{"formula": "pristine Pd(111)", "case": "Cl atom (bonded to Hf, and to Pd of the surface; one of 3 alike) of intact adsorbed HfCl4, at a coverage of 0.95/nm²", "xc": "r²SCAN+rVV10", "interatomic distance between bonded Cl and Hf atoms [angstrom]": 2.46, "bond length between adsorbate Cl and surface Pd [angstrom]": 2.43, "z coordinate relative to the highest non-hydrogen atom of the slab without adsorbate [angstrom]": 2.4}